- rutile SnO2 (P42/mnm), Mg on Sn's site, charge -1, spin 1/2, about Cs symmetry, nucleus: Sn with 6 O at 2.02 to 2.09 Å, 4.78 Å from the atom with the most spin, mean of 2 alike: r2SCAN on HSE06 geometries (remark: the isotropic part lacks core polarization) isotropic ¹¹⁹Sn hyperfine coupling constant A_iso 37.8 MHz, A_dip(¹¹⁹Sn) (A∥ = A_iso + 2A_dip) -0.73 MHz